Crystal & Symmetry & Case & Method & Remark & Result \\
\hline
adsorbate-free Mo(110) & - & surface Mo atom (bonded to 10 Mo, and to O, W and Cl of the adsorbate; level with the adsorbate-free surface's top heavy atom; one of 2 alike) beside intact adsorbed WOCl4, at a coverage of 0.89/nm² & r2SCAN on r2SCAN+rVV10 geometries & partly dissociated, with a bond stretched by over 18%; at best metastable, as a reacted form is lower & initial-state Bader charge of Mo (no core hole) 0.32 e; Bader charge on core-ionised Mo, counting the hole's positive charge -0.14 e; max–min spread in initial-state Mo 3d5/2 chemical shifts among like atoms 0.20 eV \\
2H-molybdenum disulfide & No. 194 & H_i–Va_S complex, 2H polytype, at the measured lattice, charge +1, atom: Mo with 1 H at 2.05 Å and 5 S at 2.39 Å, 2.0 Å from the defect & r²SCAN & - & ground-state partial charge on molybdenum from Bader analysis 1.21 e \\
Nb4N3 & No. 139 & vacancy-mediated migration of Mo, occupying the Nb lattice site, associated with a missing Nb atom & r²SCAN & - & net atomic charge of Mo from Bader analysis, lowest-energy state 0.85 e; magnetic moment of Mo in the lowest-energy state 0 μB; relaxation volume in the lowest-energy state -5.7 Å^3; nearest molybdenum-nitrogen separation in the lowest-energy state 2.13 Å \\